the reaction cyclo[CH2CH2CH2CH2CH2CH2CH2CH2]* → cyclo[CH2CH2CH2CH2CH2CH2CH2CH]* + H* on Al-terminated θ-CuAl2(001) | r2SCAN+rVV10//rev-vdW-DF2 (remark: not checked against measurements) | ΔE of reaction with adsorbates at infinite separation 0.45 eV